Compound	Space group	System	Theory	Remark	Result
Ru3Al	#225	-	DFT (PBEsol)	-	theoretical bandgap energy 0.00 eV
LuIn2Ga2N5	#44	-	PET-MAD-S 1.6+D3(BJ) (machine-learned potential)	-	shear modulus (VRH average) 60.80 GPa; Young's modulus E in the Hill approximation 161.2 GPa; polycrystalline Poisson's ratio ν (Hill average) 0.326; longitudinal wave speed c_L in a polycrystal 5.649 km s⁻¹; isotropic aggregate V_S 2.871 km s⁻¹; Debye temperature from elastic constants 399.1 K
GeSi2C2Sn	#156	-	PET-OMat-S (machine-learned potential)	-	c44 65.46 GPa; polycrystalline Poisson's ratio ν (Hill average) 0.249; estimated Vickers hardness (empirical correlation) 9.853 GPa; longitudinal wave speed c_L in a polycrystal 6.419 km s⁻¹; isotropic aggregate V_S 3.709 km s⁻¹; Debye temperature from elastic constants 488.1 K
ordered Hg0.75Zn0.25S	#160	-	DFT (PBEsol)	-	c44 16.49 GPa; polycrystalline Poisson's ratio ν (Hill average) 0.369; longitudinal wave speed c_L in a polycrystal 3.538 km s⁻¹; isotropic aggregate V_S 1.612 km s⁻¹; Debye temperature from elastic constants 188.2 K
TaGaSeCl4	#5	-	rVV10	without LO-TO splitting	highest phonon wavenumber at q = 0 (without LO–TO splitting) 346 cm-1
BaZnInGa2	#44	-	vdW-DF-cx	-	formation enthalpy -0.43 eV atom⁻¹
CaZn3SeTe3	#160	-	DFT (PBEsol)	-	V/N 29.5 Å3/atom
platinum(II) sulfide	#131	-0.5% uniaxial strain along [100]	CHGNet 0.3.0 (machine-learned potential)	-	strain energy 0.062 meV/atom; σ (uniaxial, tension positive) -0.141 GPa
Ga4AlN2As3	#160	+0.5% biaxial strain in the (0001) plane	PET-OMat-S (machine-learned potential)	without LO-TO splitting	highest phonon wavenumber at q = 0 (without LO–TO splitting) 662 cm-1
Te2Se	#160	-1% biaxial strain in the (0001) plane	r²SCAN+D3(BJ)	-	theoretical minimum direct energy gap 0.866 eV
Ti3MoSi2	#123	-	PET-MAD-S 1.6 (machine-learned potential)	-	c44 61.70 GPa; polycrystalline Poisson's ratio ν (Hill average) 0.338
AlBN2	#156	-1% biaxial strain in the (0001) plane	PET-MAD-S 1.6 (machine-learned potential)	-	strain energy 3.099 meV/atom; mean biaxial stress (tension positive) -6.187 GPa
LiCuAl2SeTe3	#1	-	MS2	doubtful: it includes the strain energy of another functional's geometry	formation energy referenced to the C2 phases of Cu2Al2SeTe3 and Li2Al2SeTe3 9.109 meV/atom
Ag2ZnHfTe4	#121	-	DFT (PBEsol)	-	c13 42.34 GPa; c33 55.98 GPa; c44 9.90 GPa; polycrystalline Poisson's ratio ν (Hill average) 0.414; longitudinal wave speed c_L in a polycrystal 3.047 km s⁻¹; isotropic aggregate V_S 1.168 km s⁻¹
TiSiC2	#160	-	SevenNet-l3i5 (machine-learned potential)	-	K_0 156 GPa
Cd3MgSe2Te2	#156	-	PET-OMat-S (machine-learned potential)	-	V/N 32.6 Å3/atom
AuSnSb	#156	-	HSE06 hybrid DFT	-	electronic density of states near the Fermi level (within about 0.2 eV) 0.384 states/eV per atom; mean Fermi velocity ⟨v_F⟩ 12.57 10⁵ m/s
TiSnSe4	#164	-	rev-vdW-DF2	-	K_0 35 GPa
dititanium oxide	#136	on the lattice of Zr2O	HSE06 hybrid DFT	-	theoretical bandgap energy 0.00 eV
TiNi4Ga	#65	-	DFT-LDA	-	electronic density of states near the Fermi level (within about 0.2 eV) 0.789 states/eV per atom
chalcopyrite-type zinc silicon phosphide	-	+0.8% uniaxial strain along [100]	PET-OMat-S (machine-learned potential)	-	strain energy 0.391 meV/atom; σ (uniaxial, tension positive) 0.816 GPa
rubidium azide	#123	-	r2SCAN meta-GGA	-	lowest zone-center optical phonon frequency (negative if imaginary) 103.0 cm-1
GaBNP	#26	-	RPA@r²SCAN	-	formation enthalpy -0.38 eV atom⁻¹
Cd2MgS2Te	P3m1	-	r2SCAN meta-GGA	-	density 4.414 g cm⁻³; average nearest-neighbor distance ⟨d_NN⟩ 2.579 Å; cell length a 4.263 Å; lattice constant c 10.54 Å; mean bond length between the Mg site and its 4 nearest neighbours 2.606 Å